Computed values

According to r2SCAN+rVV10 with HSE06 band edges, I on Se's site in GaSe in P-6m2 (site 2g at 0 0 0.35) has a (0/+) defect level above the top of the valence band of 1.27 eV, a (0/+) defect level below the bottom of the conduction band of 0.58 eV, a (-/0) defect level above the top of the valence band of 1.31 eV and a (-/0) defect level below the bottom of the conduction band of 0.53 eV.
At the r2SCAN with HSE06 band edges level, S vacancy in Ag2AlBS4 in I-4 (remark: further charges may be stable) shows an E_ZPL (electron capture, initial charge +2) of 2.07 eV, a relaxation energy for electron capture in charge state +2 of 1.03 eV, an average phonon energy for electron capture in charge state +2 of 14 meV, a classical ΔEb for nonradiative electron capture at charge +2 of 0.27 eV, an emission peak energy for radiative electron capture in charge state +2 of 1.04 eV and an emission linewidth at 300 K for electron capture by the +2 charge state of 0.55 eV.
At the HSE06 level, the B–vacancy complex (B_Si–Vac_Ge) in zincblende SiGe (an ordered alloy) (remark: B_Si–v_Ge(-1) can rearrange into a lower defect; B_Si(-1) can rearrange into a lower defect; v_Ge(-1) can rearrange into a lower defect) shows a binding energy of the complex for Fermi energy at mid-gap (positive = bound) of 0.11 eV.
At the r²SCAN level, the (001) surface of NdRh2Si2 in I4/mmm (ending in Si over 2 Rh) shows a vacuum work function of 4.71 eV.
At the HSE06 level, the Al–Mg complex (Al_Ti–Mg_Ti) in anatase TiO₂ in I4₁/amd shows a M_tot (q = -3) of 0 Bohr magnetons.
At the HSE06 level, W substituting for Nb in monoclinic double perovskite NbInSr₂O₆ shows a (0/+) defect level above the top of the valence band of 3.88 eV, a (0/+) defect level below the bottom of the conduction band of 1.39 eV, a (-/0) defect level above the top of the valence band of 4.56 eV and a (-/0) defect level below the bottom of the conduction band of 0.71 eV.
At the r2SCAN+rVV10 with HSE06 band edges level, interstitial Se in La₄N₂Se₃ in C2/c (in the growth that favours it most) shows a defect formation energy E^f for a mid-gap Fermi level of 3.33 eV.
At the r²SCAN level, Cr₆LaS₈(112̄0) surface in R3̄ (S-terminated, with CrS beneath) shows a change in distance of the outermost S atoms from the slab midplane on relaxation of 0.06 angstrom.